First-principles data

At the MACE-MPA-0 (machine-learned potential) level, HfBaS2 (R3m, no. 160) shows an incompressibility of 50 GPa.
At the GGA-PBEsol level, PbSiGe2 (R3m, no. 160) shows a D_calc of 6.067 g/cm3, a mean nearest-neighbour (NN) spacing of 2.484 angstrom, an a-axis lattice constant of 4.168 angstrom, a c-axis length of 20.77 angstrom and an average distance from the Pb site to its 4 nearest neighbors of 2.665 angstrom.